Computed values

formula & space group & method & number of electrons per f.u. not assigned to any atom \\
\hline
tetragonal Sr$_{2}$Sb & I4/mmm & r2SCAN+rVV10 & 0.31 \\
monoclinic Mg$_{6}$ZnGa$_{2}$ & C2/m & r2SCAN meta-GGA & 0.42 \\